DFT results

Compound  Symmetry  Method  Remark  Energy relative to the I-4m2 phase [meV per atom]
PbSi  No. 216  GGA-PBEsol  doubtful: it includes the strain energy of another functional's geometry  -48.10